DFT results

HSE03 gives IrPtSi (F-43m, No. 216) an electronic density of states near the Fermi level (within about 0.4 eV) of 0.268 states/eV per atom. DFT-PBEsol gives the neutral Ga vacancy (V_Ga) (site 2 of 3) in Co6Ga5Al (Cmmm, No. 65) (36-site supercell) an electronic density of states near the Fermi level (within about 0.4 eV) of 0.506 states/eV per atom. HSE12 predicts that a neutral Ga-on-Zr antisite (site 1 of 2) in Zr4AuGaN2 (P-6m2) (32-atom cell) has an electronic density of states near the Fermi level (within about 0.4 eV) of 0.304 states/eV per atom. TM gives a neutral Se-on-Ag antisite in a sheet of AgSeO3 (20-atom cell) an electronic density of states near the Fermi level (within about 0.4 eV) of 0.205 states/eV per atom. HSE12 gives TaSnS4 (C2/m, No. 12) an electronic density of states near the Fermi level (within about 0.4 eV) of 0.250 states/eV per atom. DFT-HSE06 gives an Al substitutional on Ni (Al_Ni) in Hf2TiNi2 (C2/m, No. 12) (sublattice concentration 1/14) an electronic density of states near the Fermi level (within about 0.4 eV) of 0.760 states/eV per atom. DFT-r2SCAN gives neutral Pd on the Ag site (Pd_Ag) in SrPdAg4 (F-43m, No. 216) (24-site supercell) an electronic density of states near the Fermi level (within about 0.4 eV) of 0.275 states/eV per atom. MVS gives neutral Bi on the Sc site (Bi_Sc) (next to 1 As, 2 Bi and 3 Sb) in Sc4AsSb2Bi (P2/m, No. 10) (32-site supercell) an electronic density of states near the Fermi level (within about 0.4 eV) of 0.149 states/eV per atom. DFT-PBEsol predicts that neutral Ge on the As site (Ge_As) in BaPd2GeAs (I4/mmm, No. 139) (30-site supercell) has an electronic density of states near the Fermi level (within about 0.4 eV) of 0.486 states/eV per atom. DFT-PBEsol predicts that NbRuNiAl (F-43m, No. 216) has an electronic density of states near the Fermi level (within about 0.4 eV) of 0.947 states/eV per atom. WC gives Sc4AsSe4 (I4/m, No. 87) an electronic density of states near the Fermi level (within about 0.4 eV) of 0.337 states/eV per atom. r²SCAN+rVV10+SOC gives a neutral Pt vacancy (next to 10 Pt and 2 Sb) in Pt8Sb (I4/mmm) (27-atom cell) an electronic density of states near the Fermi level (within about 0.4 eV) of 0.856 states/eV per atom.